First-principles data

Crystal & Symmetry & Theory & Result \\
\hline
Pt5CdAs & P4/mmm & DFT-r2SCAN & density 16.86 g/cm³; energy above competing phases -28 meV/atom; cohesive energy 4.92 eV/atom; states at Fermi level 0.41 per eV per atom \\
Cd2P3Cl & C2/c & DFT-r2SCAN & density 4.32 g/cm³; energy above competing phases 2 meV/atom; cohesive energy 2.76 eV/atom \\